Compound & Symmetry & Method & Result \\
\hline
Hf2NbSn & P4/mmm & r²SCAN & ε2 at 3 eV excluding the intraband (Drude) term 18; ε2 at 5 eV excluding the intraband (Drude) term 10 \\
monoclinic Ca3Pd4Ga2 & #12 & r²SCAN & ε2 at 0.5 eV excluding the intraband (Drude) term 64; ε2 at 0.75 eV excluding the intraband (Drude) term 45; ε2 at 1 eV excluding the intraband (Drude) term 32; ε2 at 1.25 eV excluding the intraband (Drude) term 17; ε2 at 1.5 eV excluding the intraband (Drude) term 11; ε2 at 2 eV excluding the intraband (Drude) term 7.1 \\
monoclinic PdAu3Ga2 & #12 & r²SCAN & ε2 at 3 eV excluding the intraband (Drude) term 9.5; ε2 at 5 eV excluding the intraband (Drude) term 6.1 \\
monoclinic Ba3Sr2Pt2 & #12 & r²SCAN & ε2 at 3 eV excluding the intraband (Drude) term 5.9; ε2 at 5 eV excluding the intraband (Drude) term 3.5 \\